Calculated properties

Q: What does PBEsol on HSE06 geometries give for interstitial Os in diamond cubic Si (Fd-3m) (charge 0, spin 1, about Td symmetry, nucleus: Si with 4 Si at 2.32 to 2.35 Å, 4.78 Å from the atom with the most spin, mean of 4 alike)?
A: The net unpaired spin inside the atomic Voronoi polyhedron is 0.011 electrons.